DFT results

Compound & Space group & System & Functional & Remark & Result \\
\hline
transition state of the first step of aqueous silicon–nitrogen bond cleavage by H3PO4 in the silicon nitride model compound Si(NHSiH3)2(NH2)–NH2 & - & 3 further explicit waters, etchant at 1 mol/L, associative path; at this point: Si-O forms and H transfer & ωB97M-V/SMD//B3LYP-D4 & - & Si-N Wiberg bond order (bond to the leaving group) 0.53; intrinsic atomic orbital charge on the central Si 1.77 e; intrinsic atomic orbital charge on the leaving N -0.77 e; Si-O Wiberg bond order (forming bond) 0.06 \\
N1 Ti1 & Fm-3m, no. 225 & under (111)[-1-12] shear, all other stress components relaxed & DFT (r2SCAN) & - & strain energy (at 1.4% shear strain) 1.3 meV/atom; strain energy (at 3.5% shear strain) 7.9 meV/atom; strain energy (at 7% shear strain) 30.6 meV/atom; strain energy (at 10.5% shear strain) 66.4 meV/atom; strain energy (at 14% shear strain) 113.3 meV/atom \\
interstitial O at the asymmetric 53-degree grain boundary (12 -10 -2 3)/(-4 -6 10 13) in hcp Ru & - & MLIP stability rank 83/161 (rank 1 most stable), solute coverage 0.77 atoms/nm² & DFT (PBEsol) & not checked against measurements & segregation energy from its most stable site in bulk Ru (negative if bound) -1.02 eV \\
amorphous phase of InGaZnO4 (270 K/ps quench) & - & O atom (bonded to 1 In and 2 Ga at 1.93 to 2.08 Å), quenched, defect-free, sample ID 3 & DFT (r2SCAN) & such values missed their lab check; a learned potential made the glass; the sign means little, as η is near 1 & quadrupole coupling C_Q of ¹⁷O -4.11 MHz; field-gradient asymmetry η 0.95 \\
C6H5C2H5 adlayer on Mo(321) & - & 1.67 nm² cell, PhEt: ethylbenzene & optB88-vdW//rev-vdW-DF2 & not checked against measurements; a forced packing, past saturation & mean adsorption energy per adsorbate (negative if bound) (3.0 per nm²) -1.51 eV \\
bare W(110) surface & - & reaction Ru(tmm)(CO)3 → C7H5O3Ru* + H* (by C-H scission; Ru(tmm)(CO)3 = tricarbonyl(trimethylenemethane)ruthenium) at a full inhibitor layer of aniline (bound by aniline → C6H6N* + ½ H2; 2.0 per nm²), surface cell area 1.48 nm², p = 10 Pa & transition-state theory on optB88-vdW//r²SCAN+rVV10 & not checked against measurements; assumes that the H is carried off; no path to this product was searched; with estimated vibrations & log10 of the net rate per site in s⁻¹, ignoring competing reactions (150 °C) -28.0; log10 of the net rate per site in s⁻¹, ignoring competing reactions (250 °C) -20.1; log10 of the net rate per site in s⁻¹, ignoring competing reactions (350 °C) -14.8 \\
Hf_Ir in IrSi(011) (Si-terminated, site depth 3.5 Å) & - & lattice parameters b < a < c & r²SCAN+rVV10 on rescaled rev-vdW-DF2 geometries & the same calculation in rev-vdW-DF2 missed its lab check on pure metals; a whole plane shifted sideways, so it may depend on the slab's size & substitution energy (Hf taken from solid Hf, Ir returned to solid Ir) 0.05 eV \\
otherwise clean Si(001)-2×1 with one P atom at the nearest like top-layer site not bonded to the site & - & reaction SiH2Cl* → SiHCl* + H* (decomposition of an adsorbed fragment; the group's H moves to a surface Si atom that is three or more bonds from its site, and its Si atom bonds to a surface Si atom that is two bonds from its site) at the two atoms of one dimer (Si-SiH2Cl and Si-Cl), in-plane supercell area 2.36 nm² & r²SCAN+rVV10 & a bare dimer is flat rather than buckled in some state & length of the new H-Si bond in the product 1.49 Å; length of the new Si-Si bond in the product 2.42 Å \\
Si-Si bond oxidation by H2O2 in water (silicon cluster model Si(SiH3)2(OH)-SiH3) & - & no further explicit waters, etchant at 1 mol/L, one-step oxidation & DLPNO-CCSD(T)/CBS//B3LYP-D4 plus ωB97M-V/SMD solvation & this method missed its lab check & Gibbs energy of the reactant complex relative to the separated reactants (25 °C) 21.4 kJ/mol; Gibbs energy of the product complex relative to the separated reactants (25 °C) -518.4 kJ/mol \\
alpha-quartz SiO2 & P3221 & interstitial Cu, charge +2, spin 1/2, about C1 symmetry, nucleus: O with 2 Si at 1.65 to 1.67 Å and 1 Cu at 2.26 Å, 2.26 Å from the atom with the most spin & PBEsol on HSE06 geometries & the sign means little, as η is near 1 & quadrupole coupling eQVzz/h of ¹⁷O -4.23 MHz \\
freestanding (110)-oriented tetragonal Hf0.5Zr0.5O2 (P42/nmc) thin film with a thickness of 6 cation layers & - & indexed on a 3.6 × 3.6 × 5.2 Å cell, Hf and Zr in alternate planes, at +1.5% biaxial strain, bare, held to its symmetry & r²SCAN+rVV10 & not checked against measurements; keeps its phase only while its symmetry is held & mean bond length in cation layer 1 (counted from the surface, mean of both faces) 2.090 Å; mean bond length in cation layer 2 (counted from the surface, mean of both faces) 2.150 Å; mean bond length in cation layer 3 (counted from the surface, mean of both faces) 2.147 Å \\
amorphous gallium-zinc oxide (5:1 Ga:Zn) & - & O atom (neighbours Ga at 1.84 Å (which has 4 O), Ga at 1.89 Å (3 O), Ga at 1.91 Å (5 O); 3.19 Å from the defect) at an O vacancy (charge +1; the missing O was bonded to 1 Ga and 2 Zn; nearest metals Ga at 1.9 Å, Zn at 2.3 Å, Zn at 2.5 Å, Ga at 3.3 Å and Ga at 3.5 Å) & HSE06 on r²SCAN geometries & a learned potential made the glass; this form is never the stable one in HSE06 & net s spin on the atom (in its PAW sphere) 0.007 electrons; net p spin on the atom (in its PAW sphere) 0.041 electrons \\
beta-SiC & - & P_Si-Vac_C pair, most stable configuration of each charge state & DFT (r2SCAN) & not checked against measurements & lowest principal value of the elastic dipole (positive if it expands the crystal) (charge 0) -18.3 eV; middle principal value of the elastic dipole (positive if it expands the crystal) (charge 0) -1.6 eV; highest principal value of the elastic dipole (positive if it expands the crystal) (charge 0) 12.1 eV \\
amorphous indium-gallium oxide (1:5 In:Ga) & - & O atom (bonded to 3 Ga at 1.88 to 1.95 Å) (the lower in coupling of 2 such), quenched, defect-free, sample ID 2 & HSE06 on r²SCAN geometries & such values missed their lab check; a learned potential made the glass & quadrupole coupling C_Q of ¹⁷O 4.38 MHz \\
gas-phase reaction Nb(NtBu)(NEt2)3 + NH3 → Nb(NtBu)(NH2)(NEt2)2 + HNEt2 & - & - & transition-state theory on PBE0-D3(BJ) & not checked against measurements; the barrier from the reactants' complex may be much higher & log10 of the rate per molecule in s⁻¹ under 100 Pa of the co-reactant (200 °C) -2.2; log10 of the rate per molecule in s⁻¹ under 100 Pa of the co-reactant (300 °C) -1.6; log10 of the rate per molecule in s⁻¹ under 100 Pa of the co-reactant (400 °C) -1.0 \\
gas-phase dissociative ionization e⁻ + SiH2MeCl → SiH2Me⁺ + Cl + 2 e⁻ & - & - & r²SCAN-D4//ωB97X-D3(BJ) & not checked against measurements & thermochemical threshold energy at 0 K 12.20 eV \\
O interstitial in an W(110)/amorphous Al2O3/W(110) stack & - & interface 1, 3.5 Å on the electrode side, density per area 8.8×10¹³ cm⁻² & DFT (PBEsol) & one site in one model; only its sign was checked against measurements & shift of the electron barrier (positive if the effective work function rises) -0.01 eV \\
bare β-Ga2O3 (010) surface & - & F atom (in C5HF6O2; bonded to C; F-C 1.35 Å; one of 3 alike) of reacted hexafluoroacetylacetone (enol) (split into C5HF6O2 (on Ga and O) and H (on O)), areal coverage of 0.73 per square nanometer & r²SCAN ΔSCF on r²SCAN+rVV10 geometries & its lab check passed, but had no case like this; the surface is metastable, as it has a lower form; other products may be lower & core-level F 1s binding energy (from the vacuum level of the adsorbate-free surface, calibrated to one measured line) 693.31 eV \\
gaseous SiCl3(OPh) & - & name: trichloro(phenoxy)silane & ωB97M-V//ωB97X-D3(BJ) & - & change in the cation's energy on relaxing from the neutral's geometry -0.56 eV \\
a-Si3N4 with 4.3 NH2/nm² and 4.3 NH/nm² & - & F atom (bonded to Si of the surface; F-surface Si 1.65 Å) of reacted XeF2 (split into Xe (with no bond to the surface) and 2 × F (on Si)), areal coverage of 0.86 per square nanometer & HSE06 ΔSCF on r²SCAN+rVV10 geometries & its lab check passed, but had no case like this; one small patch, and a learned potential made the glass; the surface is metastable, as it has a lower form; other products may be lower & core-level F 1s binding energy (from the vacuum level of the adsorbate-free surface, calibrated to one measured line) 689.04 eV \\
the gas-phase dissociation SnClI → SnI + Cl & - & - & B2GP-PLYP-D3(BJ)//ωB97X-D3(BJ) & not checked against measurements & bond dissociation energy at 0 K 3.80 eV \\
intermediate in the aqueous cleavage of the Zr-N bond of Zr(OH)3-NHZr(OH)3 (a cluster model of the oxidised surface of a nitride of Zr) by F⁻ & - & 3 further explicit waters, etchant at 1 mol/L, a path on which the metal first binds the new group; at this point: with the bond whole and a new group other than water on the metal & B3LYP-D4/C-PCM & - & Zr-N distance (bond to the leaving group) 2.287 Å; Zr-F distance (new bond) 2.043 Å; angle between the new bond and the bond to the leaving group 87 degrees \\
C6H6 adsorbed on Co(0001) & - & - & r²SCAN+rVV10//rev-vdW-DF2 & the same calculation in rev-vdW-DF2 missed its lab check & adsorption energy (negative if bound) -1.61 eV; formation energy (against CH4(g) and H2(g)) 5.66 eV \\
SiMe3(NMe2) adsorbed on Si(111), with one H on each top Si atom & - & coverage 0.87 per nm², intact & RPA+rSE@PBEsol//r²SCAN+rVV10 & not checked against measurements & adsorption energy (negative if bound) -0.37 eV \\
amorphous In-Ga-Zn oxide (In:Ga:Zn = 1:3:6) & - & Zn atom (bonded to 4 O; 3.78 Å from the defect) at an O vacancy (charge +2; the missing O was bonded to 2 Ga and 2 Zn; nearest metals Zn at 2.4 Å, Ga at 2.4 Å, Zn at 2.5 Å, Ga at 3.0 Å and Zn at 3.1 Å) & DFT (r2SCAN) & not checked against measurements; a learned potential made the glass; without the cell's charged background, about 0.2 eV higher per unit of positive charge; with the core hole its sign may differ & initial-state Zn 1s binding-energy shift (relative to its element's mean in the defect-free film) -0.20 eV; initial-state Zn 1s binding-energy shift (relative to the same atom without the defect) -0.13 eV \\
C1 Ta1 & Fm-3m, no. 225 & random distribution of Ru on the Ta sublattice, 24% of Ta sites, equivalent to 12.0 per 100 total lattice sites & DFT (PBEsol) & - & typical distance from Ru to the nearest Ru 3.24 Å; typical distance from Ru to the nearest Ta 2.88 Å; typical distance from Ru to the nearest C 2.09 Å; typical distance from Ta to the nearest Ta 3.06 Å; typical distance from Ta to the nearest C 2.16 Å; typical distance from C to the nearest C 3.04 Å \\
HF2⁻-mediated Ge–O bond scission in the GeO2 model cluster GeCl3-OGeH3 in water & - & 1 M etchant, 3 more waters treated explicitly, associative channel & LC-ωPBE-D3(BJ)/SMD//B3LYP-D4 & this method missed its lab check; the change with temperature is unreliable; rough, as its top isn't a saddle & log10 of the Eyring rate per bond in s⁻¹ (80 °C, 1 mol/L of etchant) 5.4 \\
AlOF in amorphous form & - & ligand transfer F* + Si(CH3)4 → CH3* + SiF(CH3)3, which hands CH3 to a top Al atom (originally bonded to 4 F and 2 O), 1.39 nm² slab cell & HSE06-D3(BJ)//r²SCAN+rVV10 & not checked against measurements; one site of one small amorphous model; the ligand ends on another atom; the starting site has a lower form & reaction energy (from the separated reactants to the separated products) 0.58 eV; desorption energy of the gaseous product 0.17 eV \\
ZrO2 in the polar orthorhombic Pca2_1 structure with Sc replacing 6.25% of the cations and O vacancies on 1.56% (compensating) and 1.56% (uncompensated) of the O sites & - & stress-free, one Zr30Sc2O62 SQS, monodomain, 1 = long axis, 3 = polarization direction with fluorite as the nonpolar reference & DFT (PBEsol) & not checked against measurements & elastic constant C44 73 GPa; elastic constant C55 77 GPa; elastic constant C66 105 GPa \\
H⁻ + HfF3⁺ ion-pair channel of gas-phase HfHF3 under electron impact & - & - & B2GP-PLYP-D3(BJ)//ωB97X-D3(BJ) & not checked against measurements & thermochemical threshold energy at 0 K 10.87 eV \\
Mn–Os pair (neutral atoms, isolated) & - & different orbitals for different spins, lowest state found & scalar-relativistic r²SCAN & - & expectation value of S² (0.7 Å apart) 3.81; expectation value of S² (0.8 Å apart) 3.80; expectation value of S² (0.9 Å apart) 3.81; expectation value of S² (1 Å apart) 3.82; expectation value of S² (1.1 Å apart) 3.76; expectation value of S² (1.2 Å apart) 3.76 \\
gaseous MoBr2(CO)⁺ & - & quartet, cation of: dibromo(carbonyl)molybdenum & r²SCAN-D4//ωB97X-D3(BJ) & the doublet is spin-contaminated, so the true gap may differ much & electronic energy of the doublet relative to the quartet 0.25 eV \\